Simulation summary

* WMo, (001) film, parent-cubic {211} orientation, thickness of about 10 Å, with replacement of the outermost tungsten by germanium: DFT-PBEsol electronic DOS in a window of about ±0.2 eV centered on the Fermi energy 0.530 states/eV per atom
* BaSi(100) in No. 63, slab thickness = 12.3 Å: BLYP electronic DOS in a window of about ±0.2 eV centered on the Fermi energy 0.619 states/eV per atom
* TaTiC2(110) in No. 123, slab thickness = 6.6 Å: DFT-r2SCAN electronic DOS in a window of about ±0.2 eV centered on the Fermi energy 0.286 states/eV per atom
* LaAl4(100) in No. 139, slab thickness = 4.3 Å: DFT-PBE (remark: doubtful) electronic DOS in a window of about ±0.2 eV centered on the Fermi energy 0.692 states/eV per atom
* ThPd2H2(11-20) in No. 191, slab thickness = 9.2 Å: DFT-PBEsol electronic DOS in a window of about ±0.2 eV centered on the Fermi energy 0.462 states/eV per atom
* Pd2GeSi in Pmn21, (100) surface, 5.2 Å film: revPBE electronic DOS in a window of about ±0.2 eV centered on the Fermi energy 0.388 states/eV per atom
* TaSiAs(100) in No. 129, slab thickness = 8.7 Å: DFT-PBEsol electronic DOS in a window of about ±0.2 eV centered on the Fermi energy 0.477 states/eV per atom
* rocksalt HfC(001), slab thickness = 16.3 Å: DFT-PBEsol electronic DOS in a window of about ±0.2 eV centered on the Fermi energy 0.130 states/eV per atom
* VWSi4(110) in No. 12, slab thickness = 8.8 Å: DFT-PBEsol electronic DOS in a window of about ±0.2 eV centered on the Fermi energy 0.589 states/eV per atom
* CoAgAl2 in No. 123: vdW-DF-C09 electronic DOS in a window of about ±0.2 eV centered on the Fermi energy 0.449 states/eV per atom, average vF 4.986 10⁵ m/s, spin polarisation of the electronic states near the Fermi level -3.69 %, largest single-site spin moment (m_max) 0.341 Bohr magnetons
* PdNiGeSi, (010) film, around 12 Å in thickness, indices relative to the ordered structure's axes: DFT-PBEsol electronic DOS in a window of about ±0.2 eV centered on the Fermi energy 0.535 states/eV per atom
* β-Co(110), slab thickness = 8.6 Å: DFT-PBE electronic DOS in a window of about ±0.2 eV centered on the Fermi energy 1.100 states/eV per atom, spin polarisation of the electronic states near the Fermi level -70.97 %, largest single-site spin moment (m_max) 1.857 Bohr magnetons
* dhcp Al(0001), slab thickness = 7.1 Å: DFT (LDA) electronic DOS in a window of about ±0.2 eV centered on the Fermi energy 0.362 states/eV per atom
* ThCd3, (0001) film, about 10 Å thick, with Hg for the outermost Cd: PBEsol+SOC electronic DOS in a window of about ±0.2 eV centered on the Fermi energy 0.693 states/eV per atom
* WMoN2(11-20) in No. 156, slab thickness = 7.0 Å: DFT-r2SCAN electronic DOS in a window of about ±0.2 eV centered on the Fermi energy 0.517 states/eV per atom
* Ba2GeSi, (010) film, about 8 Å thick, orientation given in the ordered crystal's axes, with lead in place of the outermost silicon: DFT-r2SCAN electronic DOS in a window of about ±0.2 eV centered on the Fermi energy 0.827 states/eV per atom
* WMoSi4 in Cmmm: r2SCAN+SOC electronic DOS in a window of about ±0.2 eV centered on the Fermi energy 0.067 states/eV per atom
* Ti2SiGe(010) in No. 12, slab thickness = 3.6 Å: DFT-PBEsol electronic DOS in a window of about ±0.2 eV centered on the Fermi energy 1.443 states/eV per atom
* CoCuSi2(010) in No. 26, slab thickness = 11.3 Å: DFT-PBEsol electronic DOS in a window of about ±0.2 eV centered on the Fermi energy 0.483 states/eV per atom
* SnGe in No. 166: DFT (LDA) electronic DOS in a window of about ±0.2 eV centered on the Fermi energy 0.184 states/eV per atom, average vF 5.500 10⁵ m/s
* PtNiSi2 in No. 26: DFT-PBEsol electronic DOS in a window of about ±0.2 eV centered on the Fermi energy 0.232 states/eV per atom
* L10 AuCu(110) in No. 123, slab thickness = 8.0 Å: DFT-PBE electronic DOS in a window of about ±0.2 eV centered on the Fermi energy 0.256 states/eV per atom
* PdPtSTe in No. 160, sheet, 1L nanosheet: optB88-vdW electronic DOS in a window of about ±0.2 eV centered on the Fermi energy 0.681 states/eV per atom
* 2H Cu3Al martensite(100), slab thickness = 6.4 Å: PBEsol+D3(BJ) electronic DOS in a window of about ±0.2 eV centered on the Fermi energy 0.419 states/eV per atom